PdNiLaGe2 (I-4m2, no. 119) was studied in DFT (r2SCAN), where its plasma frequency equals 4.62 eV, its rms Fermi velocity equals 4.86 ×10⁵ m/s, its resistivity times mean free path equals 12.3 ×10⁻¹⁶ Ω m², its lowest plasma frequency equals 4.18 eV, its highest plasma frequency equals 5.39 eV and its resistivity times mean free path along best axis equals 10.0 ×10⁻¹⁶ Ω m².
Within DFT (r2SCAN), DyRh2B2C (I4/mmm) is found to have a mean Bader basin volume (Dy) of 15.0 Å³, a mean Bader basin volume (Rh) of 16.2 Å³, a mean Bader basin volume (B) of 5.4 Å³ and a mean Bader basin volume (C) of 15.0 Å³.